DFT results

## amorphous InGaZnO4 quenched at 270 K/ps, O atom (bonded to 2 Ga and 2 Zn at 1.86 to 2.21 Å), defect-free quenched configuration #4
LAK on r2SCAN geometries results
remark: such values missed their lab check; a learned potential made the glass
C_Q (e²qQ/h) of ¹⁷O: -3.73 MHz